PtNi3Al6 (11-20) (No. 156), d_slab = 4.1 Å / DFT (r2SCAN) / work function Φ 4.71 eV
Sc4O5 (I4/m) / DFT (PBEsol) / lowest q = 0 optical phonon frequency ν_opt (minus sign if imaginary) 190.7 cm⁻¹